First-principles data

At the B2GP-PLYP-D3(BJ)//ωB97X-D3(BJ) level, the gas-phase dissociative ionization e⁻ + BH2(OEt) → BH2 + OEt⁺ (rearranged) + 2 e⁻ (remark: not checked against measurements) shows an Eth (thermochemical, 0 K) of 12.24 eV.
According to ωB97M-V//ωB97X-D3(BJ), the gas-phase dissociation AlH2(tBu) → AlH2 + tBu (remark: not checked against measurements) has a D_0 of 2.97 eV.
At the rev-vdW-DF2//r2SCAN+rVV10 level, rearranged, initially bare β-Ga2O3(010) with 7.3 O/nm² each replaced by 2 F (lateral cell area of 1.37 nm²) (remark: a rebuilt layer, which a real surface needn't reach) shows a shift of the vacuum level from the unmodified surface, relative to the potential deep in the slab of 0.39 eV.
According to r2SCAN+rVV10, a single Cu adatom on Ta(110) with Ag in a quarter of its top layer (remark: the added element's arrangement is assumed) has a distance to the closest Ta atom at the energetically most favorable site of 2.57 angstrom, a had at the global-minimum site (zero at the clean surface's outermost atom) of 1.81 angstrom, a Bader charge in the most favourable adsorption site of -0.45 e and a magnitude of the Hirshfeld atomic spin population N↑ − N↓ of the adatom at the minimum-energy site of 0.00 Bohr magnetons.
At the DFT-r2SCAN level, an asymmetric Σ3 (55-7)/(-1-13) [1-10] tilt boundary in diamond-cubic silicon (remark: from thin grains and few k-points, so it can be tenths of an eV off; a lower structure may exist; the boundary was relaxed in a higher electronic state) shows a highest occupied level relative to the bulk valence band maximum of -0.16 eV and a lowest unoccupied level relative to the bulk conduction band minimum of -0.27 eV.
At the DFT-HSE06 level, La2CCl (R-3m, rhombohedral) (at the r2SCAN equilibrium geometry) shows a ρ₀λ product along a (constant mean free path approximation) of 15.7 ×10⁻¹⁶ Ω m², a ρλ along the c axis at constant λ of 93.1 ×10⁻¹⁶ Ω m² and a ρλ product (constant mean free path, from the direction-averaged conductivity) of 21.8 ×10⁻¹⁶ Ω m².
According to DFT-r2SCAN, B incorporated on the C sublattice (B_{C}) in 4H-SiC (P63mc, hexagonal) (ground-state structure at each charge state q) (remark: not checked against measurements) has a lowest principal value of the force dipole tensor at defect charge q = -1, Fermi level at the top of the valence band (positive when it dilates the crystal) of 6.0 eV, an intermediate principal value of the elastic dipole tensor (positive = expansive) for charge state -1, Fermi level at the VBM of 6.0 eV and a maximum eigenvalue of the elastic dipole tensor Pij for q = -1 and EF = E_VBM (positive = expansive) of 10.1 eV.
At the HISS + transition-state theory with r2SCAN prefactors level, oxygen vacancy in amorphous indium–gallium–zinc oxide (In:Ga:Zn atomic ratio 1:3:6) (model 4 (154 atoms/cell)) (remark: a learned potential made the glass; not checked against measurements; corrected for the glass's own relaxation) shows a log10 D (cm²/s) at 100 °C, EF at the CBM, with trapping in charge state 0 of -28.0, a log10 D (cm²/s) at 200 °C, EF at the CBM, with trapping in charge state 0 of -22.1, a log10 D (cm²/s) at 300 °C, EF at the CBM, with trapping in charge state 0 of -18.3 and a log10 D (cm²/s) at 400 °C, EF at the CBM, with trapping in charge state 0 of -15.5.